Calculated properties

the dissociation of CHNH* into CH* and NH* on Mo/N-terminated β-Mo<sub>2</sub>N(001) was studied in harmonic transition-state theory on rev-vdW-DF2 (remark: this method missed its lab check on barriers), where its log10 of the forward rate constant in s⁻¹ (200 °C) equals -4.1, its log10 of the forward rate constant in s⁻¹ (300 °C) equals -1.0, its log10 of the forward rate constant in s⁻¹ (400 °C) equals 1.2 and its log10 of the backward rate constant in s⁻¹ (300 °C, per site at unit coverages) equals -9.5. Within r²SCAN+rVV10, the reaction Hf(NMe2)4 → Hf(NMe2)3* + NMe2* (Hf(NMe2)4 = tetrakis(dimethylamido)hafnium) at a full inhibitor layer of iodoethane (bound by EtI → C2H4* + I* + ½ H2; 2.7 per nm²) on clean (110) facet of W (surface cell area 1.48 nm²) (remark: not checked against measurements; from a constrained structure, not a true saddle; the inhibitors move aside, over an unknown barrier; the top may be a constrained point on the way into the layer) is found to have a transition-state energy (relative to the separated reactants) of 0.00 eV, an activation barrier (from the adsorbed state) of 0.82 eV and a shift of the transition-state energy by the inhibitor (inhibited less uninhibited surface, each at its best site) of 3.59 eV.